Calculated properties

compound & space group & system & functional & remark & result \\
\hline
Cu2S3Si & Imm2, no. 44 & - & PBEsol & - & elastic Debye temperature 392.4 K \\
Co2NiPd2 & R3m, no. 160 & - & r2SCAN & doubtful: it includes the strain energy of another functional's geometry & energy of formation 0.1 eV/atom \\
Ge7Si5C4 & P1 & - & r2SCAN+SOC & - & density of states within about 0.4 eV of the Fermi level 0.131 states/eV per atom \\
Ca3MgN & Pm-3m, no. 221 & lead atom occupying a magnesium lattice site, 1/8 substitution & r2SCAN & - & density of states within about 0.4 eV of the Fermi level 0.608 states/eV per atom \\
Fe3GaSn2 & P6/mmm, no. 191 & neutral gallium antisite on the tin site, 36 atoms/cell & r2SCAN+rVV10 & doubtful & net spin moment of the cell 0.000 μB; largest spin moment on one atom 2.499 μB \\
Mo2PtTi3 & P4/mmm, no. 123 & (1 1 0) facet, 6.7 Å slab & HISS & doubtful: it includes the strain energy of another functional's geometry & surface energy 2.4 J/m2 \\
Au2Sn3 & R-3c, no. 167 & - & PET-OMat-S (machine-learned potential) & - & elastic constant C44 10.06 GPa; Poisson's ratio (Hill average) 0.426; longitudinal speed of sound in a polycrystal 2.723 km/s; transverse speed of sound in a polycrystal 0.976 km/s; elastic Debye temperature 111.6 K \\
InZrF5 & Cm & - & PBEsol & - & density 3.389 g/cm³; mean distance to the nearest neighbour 2.086 Å; mean distance from Zr to its 6 nearest neighbours 2.020 Å \\
MgPd4Sn2 & R-3m & (0001) surface, 7.2 Å film & r2SCAN+SOC & - & work function 4.3 eV \\
ordered Cd0.4Hg0.6S0.2Te0.8 & Cm, no. 8 & neutral mercury vacancy (site 3 of 3), 30 atoms/cell & mBEEF & - & calculated gap between filled and empty levels 0.000 eV \\
Ag2Mg3Sr & P6/mmm, no. 191 & neutral magnesium vacancy, 36 atoms/cell & HSE06 & - & density of states within about 0.4 eV of the Fermi level 0.449 states/eV per atom \\
Ca2GaSi & Amm2, no. 38 & (0 1 0) facet, 4.4 Å slab & PBEsol & - & surface energy 0.9 J/m2 \\
AlCo2Ti & Imm2, no. 44 & - & PBEsol & - & bulk modulus 187 GPa \\
Mg3RuZn8 & P3m1, no. 156 & cadmium atom occupying a magnesium lattice site (next to 1 Mg, 3 Ru and 12 Zn), 1/9 substitution & PBEsol & - & substitution energy 0.7 eV \\
InPdTiZr & P4mm, no. 99 & (1 1 0) facet, 6.4 Å slab & HSEsol & - & work function 4.2 eV \\
AgInBi & Immm & (100) surface, 8.3 Å film & PBEsol & - & work function 4.2 eV \\
Ag5Cu2 & R-3m, no. 166 & - & BEEF-vdW & doubtful: it includes the strain energy of another functional's geometry & energy of formation 0.1 eV/atom \\
C6MoNb2Ta9 & Cm, no. 8 & closely spaced dopants & r2SCAN+D3(BJ)-ATM & doubtful: the reference from which the result counts may be unsound & interaction energy of the pair (negative for attraction) 0.081 eV \\
ZrS & I41md & W substituting for Zr, 1 in 18 & MS1 & doubtful: it includes the strain energy of another functional's geometry & substitution energy 4.7 eV \\
Mo2NbV & Fm-3m, no. 225 & neutral niobium vacancy, 32 atoms/cell & HISS & - & density of states within about 0.4 eV of the Fermi level 0.571 states/eV per atom \\
CoP2SrV & I-4m2, no. 119 & - & MACE-MPA-0 (machine-learned potential) & - & shear modulus (Hill average) 31.43 GPa; Young's modulus (Hill average) 81.98 GPa; elastic constant C11 127.9 GPa; elastic constant C12 46.45 GPa; elastic constant C13 50.28 GPa; elastic constant C33 86.86 GPa \\
B2La2N3Ni2Y & I4/mmm, no. 139 & (1 0 0) facet, 7.3 Å slab & PBEsol & - & surface energy 1.7 J/m2 \\
InPO4 & I41/amd & neutral P vacancy, 36-atom cell & PBEsol & - & net spin moment of the cell 1 μB; largest spin moment on one atom 0.283 μB \\
BiBr6CsGe & P312, no. 149 & - & PBEsol & - & energy of formation -1.1 eV/atom \\
Ba2BrCIN2 & Cm, no. 8 & - & evGW0@r2SCAN & - & calculated widest gap near the Fermi level 5.729 eV; calculated gap between filled and empty levels 5.729 eV \\
BeCu2Se4Si & I-42m, no. 121 & sulfur atom occupying a selenium lattice site, 1/16 substitution & r2SCAN & - & lattice constant a 5.295 Å; lattice constant c 11.13 Å; mean distance from the doped site to its 4 nearest neighbours 2.223 Å; change in volume per atom -1.050 % \\
AsF5ORb2 & I4mm, no. 107 & - & HSE06 & - & volume 18 Å³/atom \\
CoPSe & P2_13, no. 198 & neutral selenium vacancy, 48 atoms/cell & DD-r2SCANH & - & calculated widest gap near the Fermi level 0.776 eV; calculated gap between filled and empty levels 0.776 eV \\
SSb2Sc3 & P-3m1, no. 164 & neutral antimony antisite on the scandium site (next to 6 Sb), supercell size: 24 atoms, reference: pure elements & PBEsol & - & defect formation energy 3.1 eV \\
Nb3W3Mo2 & Immm & neutral Nb-on-W antisite (next to 4 Mo, 2 Nb and 2 W), 32-atom cell & HSE06 & - & density of states within about 0.4 eV of the Fermi level 0.471 states/eV per atom \\
K2NiF4-type O4RuSr2 & - & - & vdW-DF3-opt1 & - & density of states within about 0.4 eV of the Fermi level 0.470 states/eV per atom \\
Cu2GeTe4Tl2 & Fmm2, no. 42 & (1 1 0) facet, 16.5 Å slab & HISS & - & electron affinity 4.4 eV \\